{"compound": "c-BAs", "system": "complex of a beryllium atom occupying a boron lattice site and the boron vacancy (Be_{B}–V_{B}), charge-state-specific ground-state geometry", "method": "hybrid DFT (HSE06)", "remark": "the spin is unsure; the pair may not be bound; not checked against measurements", "ΔEf (q = -2, EF = E_VBM) at a hydrostatic volume change ΔV/V0 = -1.5% [meV]": 17, "ΔEf (q = -2, EF = E_VBM) at a hydrostatic volume change ΔV/V0 = +1.5% [meV]": -28, "E_f(ε) − E_f(0) for charge state q = -2 with EF at the VBM, biaxial strain ε = -2% in the (001) plane, most favorable orientation [meV]": -488, "E_f(ε) − E_f(0) for charge state q = -2 with EF at the VBM, biaxial strain ε = +2% in the (001) plane, most favorable orientation [meV]": -648, "change in defect formation energy at -1% strain under uniaxial stress along [110] for charge state -2, most favorable orientation, Fermi level at the VBM [meV]": -339, "change in defect formation energy at +1% strain under uniaxial stress along [110] for charge state -2, most favorable orientation, Fermi level at the VBM [meV]": -188}
{"compound": "MgO(100)-supported Nb_6 cluster (bare support)", "system": "energetically preferred flat adsorption geometry", "method": "r2SCAN+rVV10", "shortest intracluster Nb–Nb distance [angstrom]": 2.21, "shortest distance to a surface O atom [angstrom]": 2.19, "Q_Bader of the cluster [e]": -0.15, "μ_spin(cluster), Hirshfeld [μB]": 0.0, "adhesion energy relative to the free cluster frozen in its supported geometry (positive = bound) [eV]": 6.81}
{"compound": "aqueous cleavage of the Si-N bond of Si(SiH3)2(NH2)-NHSiH3 (a cluster model of silicon-rich nitride) by water (helped by H3PO4)", "system": "3 extra explicit H2O, [etchant] = 1 M, associative pathway", "method": "LC-ωPBE-D3(BJ)/SMD//B3LYP-D4", "remark": "this method missed its lab check", "ΔG for forming the fourth intermediate, an adduct, from the isolated reactants at 25 °C [kJ mol⁻¹]": -17.1, "Gibbs energy at 25 °C of the fifth transition state, in which the silicon–oxygen bond breaks, measured from the separate reactants [kJ mol⁻¹]": 6.4, "ΔG of the fifth intermediate (adduct) vs. separated reactants at 25 °C [kJ mol⁻¹]": -16.4, "G_rel of the product complex (25 °C, reference: infinitely separated reactants) [kJ mol⁻¹]": -30.8}
{"compound": "[Pd(NO3)2(H2O)2] (solvent: water)", "system": "square planar, singlet, ligand bound by 2 O; ligand, in any protonation state: nitrate", "method": "B3LYP-D4/C-PCM with no outer waters", "O–H bond length for the most positively charged H [angstrom]": 0.975, "vibrational zero-point energy [kJ mol⁻¹]": 220.7, "CN_Pd": 4}
{"compound": "CuCl(110)", "system": "ligand transfer Cl* + HI → I* + HCl, which hands I to a top Cu atom (originally bonded to 3 Cl), 1.60 nm² cell", "method": "RPBE//r2SCAN+rVV10", "remark": "r2SCAN+rVV10 missed its lab check on barriers; a lower path may exist; the whole slab distorted, so it may not be the real surface", "Ea from the adsorbed state [eV]": 0.24, "ETS relative to the separated reactants [eV]": 0.35, "reverse barrier from the adsorbed products [eV]": 0.09}
{"compound": "alpha-Al2O3", "space_group": "R-3c", "system": "rhodium atom occupying an aluminum lattice site (Rh_{Al}), charge +2, spin 1, about C1 symmetry, nucleus: O with 3 Al at 1.91 to 2.08 Å and 1 Rh at 1.94 Å, 1.94 Å from the atom with the most spin", "method": "DD-PBE0 on HSE06 geometries", "isotropic hyperfine parameter a for ¹⁷O [MHz]": -2.65, "electron–nuclear dipolar coupling constant T for ¹⁷O (A∥ = A_iso + 2T) [MHz]": -4.12, "¹⁷O nuclear quadrupole coupling e²Qq/h [MHz]": -4.69, "spin density integrated over the atom's Voronoi cell [electrons]": 0.069}
{"compound": "single Pb adatom on the Ta(110) surface", "method": "transition-state theory on RPBE with r2SCAN+rVV10's prefactor", "remark": "the same calculation in r2SCAN+rVV10 missed its lab check on barriers; only a scale, as the barrier is under 3 kT", "rate constant k_hop(250 °C) per path, easiest direction [s⁻¹]": 5.8e+10, "rate constant k_hop(400 °C) per path, easiest direction [s⁻¹]": 9.9e+10}
{"compound": "an extra Ge atom in silicon-rich hydrogenated amorphous silicon nitride (SiN:H) with 13% H", "system": "charge 0, mean over cells' lowest sites", "method": "r2SCAN+rVV10 on r2SCAN geometries", "remark": "not checked against measurements; the glass is a bond-switching model", "E_sol vs. bulk Ge [eV]": 0.85, "insertion energy relative to an isolated Ge atom [eV]": -3.21}
{"compound": "BSG oxide with a 4:15 B-to-Si atomic ratio (simulation cell Si30B8O72)", "system": "reaction B-O + H2 → B-H + H-O of one molecule with one B-O bond, activated complex at one representative 1.36 Å bond, target B linked to 3 O, leaving-group O linked to 1 B and 1 Si at 149° to that bond", "method": "r2SCAN+rVV10", "remark": "the glass is a bond-switching model", "imaginary-mode wavenumber with the rest of the host held rigid [1/cm]": 1316, "B–O distance (attacked atom to leaving atom) [angstrom]": 1.60, "d(B–H) between the attacked atom and the attacking atom from the molecule [angstrom]": 1.39, "attacking hydrogen–transferred hydrogen separation [angstrom]": 1.07, "leaving O–transferred H separation [angstrom]": 1.19}
{"compound": "amorphous InGaZnO4", "system": "Ga atom (bonded to 5 O; to 4 O without the defect; 2.65 Å from the defect) at interstitial H (charge +1; as a hydroxyl; nearest metals Ga at 2.6 Å, In at 2.7 Å, In at 2.7 Å, Ga at 3.0 Å and Zn at 3.4 Å)", "method": "DFT (r2SCAN)", "remark": "not checked against measurements; a learned potential made the glass; includes a lasting rearrangement of the glass; without the cell's charged background, about 0.2 eV higher per unit of positive charge; with the core hole its sign may differ", "initial-state Ga 1s binding energy relative to the average for gallium in the defect-free film [eV]": -0.23, "defect-induced initial-state shift in the Ga 1s binding energy of the same atom [eV]": 0.03}
{"compound": "AlN", "system": "complex of a titanium atom occupying an aluminum lattice site and an yttrium atom occupying an aluminum lattice site (Ti_{Al}–Y_{Al}), charge -1, spin 1, about Cs symmetry, nucleus: Al with 4 N at 1.81 to 1.92 Å, 3.32 Å from the atom with the most spin, mean of 2 alike", "method": "r2SCAN on HSE06 geometries", "remark": "the isotropic part lacks core polarization", "isotropic hyperfine parameter a for ²⁷Al [MHz]": 10.1, "²⁷Al dipolar hyperfine coupling b (A∥ = a_iso + 2b) [MHz]": 0.65}
{"compound": "gas-phase dissociative ionization e⁻ + Nb(NtBu)Cl → NbCl + NtBu⁺ (rearranged) + 2 e⁻", "method": "CCSD(T)//ωB97X-D3(BJ)", "remark": "not checked against measurements; some of this molecule's thresholds have a large triples correction", "0 K thermochemical threshold energy [eV]": 11.91}